Q: What does hybrid DFT (HSE06) give for an isolated sheet of GeSeTe (+0.5% biaxial strain in its plane)?
A: The work function is 5.45 eV.

Task: estimate the DFT (PBEsol) result for an isolated sheet of NbTe₄W (+2% uniaxial strain in its plane, at right angles to a shortest lattice vector, other dimensions held).
Answer: work function 5.02 eV

Q: What does rSCAN give for a sheet of NbSeTe (remark: doubtful)?
A: The work function is 5.24 eV.

Task: estimate the DFT (r2SCAN) result for an isolated sheet of HfSSe₃Sn (on the lattice of TiSnSSe3).
Answer: work function 6.05 eV

Q: What does DFT (PBEsol) give for an isolated sheet of ReSe₄Ti?
A: The work function is 5.30 eV.

Task: estimate the r2SCAN+rVV10 result for an isolated sheet of Bi₄GeSe₈Sn (+4% biaxial strain in its plane) (remark: doubtful).
Answer: work function 5.95 eV

Task: estimate the DFT (PBEsol) result for an isolated sheet of TiS₂ (titanium disulphide) (remark: doubtful).
Answer: work function 5.73 eV

Task: estimate the DFT (r2SCAN) result for an isolated sheet of Nb₂PdTe₆.
Answer: work function 4.84 eV

Q: What does hybrid DFT (HSE06) give for an isolated sheet of HfS₆TaZr (+2.4% biaxial strain in its plane) (remark: doubtful)?
A: The work function is 5.21 eV.

Q: What does DFT (r2SCAN) give for an isolated sheet of S₃SeTiW (remark: doubtful)?
A: The work function is 5.95 eV.

Q: What does LDA+U give for an isolated sheet of O₆ReW (remark: doubtful)?
A: The work function is 7.10 eV.

Q: What does DFT (PBEsol) give for an isolated sheet of TiTe₂ (titanium(IV) telluride)?
A: The work function is 4.85 eV.